Compound & Space group & Case & Functional & Remark & Result \\
\hline
Pb$_{3}$Si$_{13}$ & R3m & - & r2SCAN-L & - & average DOS within approximately ±0.4 eV of the Fermi level 0.133 states/eV per atom \\
Hf2TiO5 & Cmc21 & at 6 GPa & r²SCAN & - & magnetic moment 0.25 Bohr magnetons per atom \\
Zr3PtNiAgAl3 & P-62m & - & r2SCAN-L & doubtful: it includes the strain energy of another functional's geometry & heat of formation -0.65 eV/atom \\
C$_{4}$F$_{6}$ & R$\bar{3}$m & at a pressure of 6 GPa & rVV10 & - & volume 10.5 Å³/atom \\
TiVNbN3 & P3m1 & on the lattice of TiVCrN3 & LDA & - & theoretical band gap 0.00 eV \\
Sc$_{3}$SiSe$_{2}$ & C2/m & Immm-ordered & MACE-MPA-0 (machine-learned potential) & - & total energy with respect to the C2/c-ordered phase -1.102 meV/atom \\
FeAuPdMn & I$\bar{4}$m2 & - & LDA & - & magnetic moment 0.21 Bohr magnetons per atom \\
Y$_{2}$InC & P6$_{3}$/mmc & - & HISS & - & volume 23.0 Å³/atom \\